Computed values

We ran r²SCAN+rVV10 with HSE06 band edges on a C_{P} center in ordered InAs0.75P0.25 (Pmm2) (optimal growth conditions for forming the defect) and found that its formation energy with the Fermi level at midgap is 2.55 eV. We ran r²SCAN on the Cr2Al(101) surface (I4/mmm) (outermost layer Cr, subsurface Al) and found that its E_vac − EF is 3.81 eV.